Simulation summary

We ran r²SCAN+U on EuPd2Ge in Pnma and found that its paramagnetic Curie–Weiss temperature is 7.8 K.

When GaCr2O6 in P42/mnm is calculated with DFT-r2SCAN, the spin-wave stiffness constant D is 511 meV Å² and the A_ex is 7.1 pJ/m.

When holes in Cs4Mg3H10 in Cmce is calculated with r²SCAN + spin-orbit coupling, the max. power factor/τ (T = 900 K) is 25 ×10¹⁰ W/(m K² s).

When La2RhAuZn in P2_1/m is calculated with DFT-r2SCAN, the electric field gradient V_zz at Au is -17.2 ×10²¹ V/m², the quadrupole asymmetry parameter for gold is 0.96, the magnitude of e²qQ/h at the Au site is 227 MHz and the maximum gold nuclear quadrupole resonance (NQR) frequency is 130 MHz.

When hole transport in 10H-silicon carbide in P3m1 is calculated with r²SCAN + spin-orbit coupling, the Seebeck coefficient (1e+18 cm⁻³ doping, 600 K) is 692 μV K⁻¹, the Seebeck coefficient (1e+19 cm⁻³ doping, 600 K) is 494 μV K⁻¹, the Seebeck coefficient (1e+20 cm⁻³ doping, 600 K) is 298 μV K⁻¹ and the Seebeck coefficient (1e+21 cm⁻³ doping, 600 K) is 120 μV K⁻¹.

We ran HSE06 + spin-orbit coupling on electrons in SrSn4Te5 in Immm and found that its maximum power factor per unit relaxation time (PF/τ) for Seebeck magnitudes ≥ 100 μV/K at 600 K is 46 ×10¹⁰ W/(m K² s).

We ran r²SCAN with HSE06 band edges on aluminum replacing indium in bixbyite indium(III) oxide in Ia-3 (at (0, 0, 0) on Wyckoff site 8a, growth optimized to form this defect) and found that its formation energy (E_F = E_g/2) is 0.82 eV.

We ran DFT-HSE06 on a fluorine–fluorine defect pair (F_O–F_O) in zirconium orthosilicate in I4_1/amd (remark: F_O–F_O(0) is lower with its parts further apart; the host may rearrange around F_O–F_O(0); the host may rearrange around F_O(-1)) and found that its binding energy of the complex ((F_O-F_O)× from F_O′ + F_O•, isolated defects minus complex) is 0.76 eV.

When CdIn4As4Se in R3m is calculated with r²SCAN+rVV10, the Cd RMS displacement per axis at 298 K is 0.142 angstrom, the In RMS displacement per axis at 298 K is 0.119 angstrom, the As RMS displacement per axis at 298 K is 0.112 angstrom and the Se RMS displacement per axis at 298 K is 0.122 angstrom.

We ran DFT-HSE06 on Y on Ge's site next to Y on Ge's site in α-quartz GeO2 in P3121 (remark: Y_Ge–Y_Ge(-2) is lower with its parts further apart; Y_Ge–Y_Ge(-2) may not be converged; Y_Ge can rearrange into a lower defect) and found that its binding energy of the complex (E_F at the CBM, isolated defects minus complex) is -0.30 eV.

We ran r²SCAN+U on RbEuPO4 in Pnma and found that its magnetic ordering (Curie) temperature is 1.2 K, its mean-field critical temperature is 1.7 K, its paramagnetic Curie–Weiss temperature is 1.7 K, its magnon band width is 0.21 meV, its spin-wave stiffness constant D is 0.46 meV Å² and its A_ex is 0.01 pJ/m.

When hole transport in zinc sulphide in P3m1 is calculated with HSE06 + spin-orbit coupling, the Seebeck coefficient (1e+18 cm⁻³ doping, 900 K) is 720 μV K⁻¹, the Seebeck coefficient (1e+19 cm⁻³ doping, 900 K) is 521 μV K⁻¹, the Seebeck coefficient (1e+20 cm⁻³ doping, 900 K) is 326 μV K⁻¹ and the Seebeck coefficient (1e+21 cm⁻³ doping, 900 K) is 150 μV K⁻¹.

When CaPtZn2 in Pnma is calculated with DFT-r2SCAN, the electric field gradient V_zz at Pt is 25.7 ×10²¹ V/m² and the quadrupole asymmetry parameter for platinum is 0.24.

We ran r²SCAN + spin-orbit coupling on Co2RuGaC in P4/mmm and found that its magnetocrystalline anisotropy coefficient is -1.52 MJ/m³ and its magnetocrystalline energy is -0.27 meV per magnetic atom.

When molybdenum replacing arsenic in SrAs2O6 in P-31m is calculated with r²SCAN with HSE06 band edges, the unpaired electron count at charge -1 is 2.

We ran vdW-DF3-opt2 on TlSe-type thallium indium ditelluride and found that its calculated energy band gap is 0.31 eV. When TlInTe2 (I4/mcm) is measured, the band gap is 0.86 eV (indirect).

We ran r²SCAN + spin-orbit coupling on Ag3MnCr2Se6 in C2/m and found that its magnetocrystalline anisotropy coefficient is 0.29 MJ/m³, its magnetocrystalline energy is 0.15 meV per magnetic atom, its magnetic anisotropy field H_K is 1.5 T, its dimensionless magnetic hardness (κ) is 1.24 and its theoretical limit of the magnetic energy product (BH)_max is 47 kJ/m³.

We ran DFT-r2SCAN on BaIrAl3 in Imma and found that its magnitude of e²qQ/h at the Ir site is 244 MHz and its maximum iridium nuclear quadrupole resonance (NQR) frequency is 138 MHz.

We ran r²SCAN with HSE06 band edges on C on O's site in epsilon-Ag2V4O11 in C2/m (site 4i at 0.32 0 0.36, in equilibrium with the phases into which the crystal would decompose) (remark: further charges may be stable) and found that its formation energy (charge +4, Fermi level at VBM) is -0.32 eV and its formation energy (charge +3, Fermi level at VBM) is 0.94 eV.

We ran r²SCAN+rVV10 on Cs2BaHgSb2 in Pmc2_1 and found that its electric field gradient V_zz at Hg is 47.3 ×10²¹ V/m² and its quadrupole asymmetry parameter for mercury is 0.07.

When Nb on Mo's site in Mg3MoN4 in Pmn21 (in equilibrium with the phases into which the crystal would decompose) is calculated with r²SCAN with HSE06 band edges, the formation energy (E_F = E_g/2) is 0.92 eV.

We ran r²SCAN + spin-orbit coupling on Co5Al4Si in P4/mmm and found that its μ_orb of Si (spins ∥ c) is -0.003 μB and its Si orbital magnetic moment (spin quantization axis along a) is -0.002 μB.

When manganese replacing copper in AgCuHgSiS4 in I-4 (at the defect's most favorable μ limit) is calculated with r²SCAN with HSE06 band edges (remark: further charges may be stable), the formation energy (E_F = E_g/2) is 0.16 eV.

We ran DFT-r2SCAN on thermessaite (K2Al(SO4)F3) (absolute temperature 300 K) and found that its percentage contribution of four-phonon processes to the scattering of heat-carrying phonons is 9 and its percentage of lattice thermal conductivity from wave-like tunnelling is 27.